Computed values

Within r²SCAN+rVV10, TiO<sub>2</sub> in its anatase form ((001) film clamped to the lattice of SrRuO3, space group P41212, the ideal anatase cell's axes a ≤ b) (remark: this method missed its lab check; r2SCAN+rVV10 missed a lab check of how strain shifts anatase's soft mode) is found to have a soft-mode frequency along a of 217 cm-1, a soft-mode frequency along b of 217 cm-1, a soft-mode frequency along c of 108 cm-1, a soft-mode share of the ionic permittivity along a of 0.51, a soft-mode share of the ionic permittivity along b of 0.51 and a soft-mode share of the ionic permittivity along c of 0.64.